Simulation summary

barium copper gallium germanide (Ba2CuGa3Ge4) (space group No. 115), neutral Ge(Ga) (5-fold site), 30-atom cell, from the pure elements
functional: PET-OMat-S (machine-learned potential)
defect formation enthalpy ΔHf: 0.3 eV

Y2MnAsO8 (space group I-4m2), neutral O vacancy (next to 1 As), 36-atom cell
functional: r²SCAN-L
M_tot per cell: 6 Bohr magnetons
largest single-site spin moment (m_max): 1.554 Bohr magnetons

lanthanum nickel gallium silicide (La2NiGaSi2) (space group No. 44), (010) face, 8.4 Å film
functional: r2SCAN
E_vac − EF: 3.2 eV

Sc2SbBi (space group Pbcm), (010) surface, 10.8 Å film
functional: PBEsol
E_surf: 0.9 J m-2